Simulation summary

Crystal; System; Theory; Remark; Core-level Sb 3d binding-energy shift (relative to Sb on Si's site at charge +1) [eV]; Initial-state part of the Sb 3d shift (relative to Sb on Si's site at charge +1) [eV]; Final-state (screening) part of the Sb 3d shift (relative to Sb on Si's site at charge +1) [eV]
Si; C_Si-Sb_Si complex, charge -1, atom: Sb with 3 Si at 2.56 to 2.57 Å and 1 C at 2.94 Å, part of the defect; r²SCAN ΔSCF; "such values missed their lab check, which had only other elements; one k-point can split like atoms by about 0.3 eV"; -1.46; -1.37; -0.09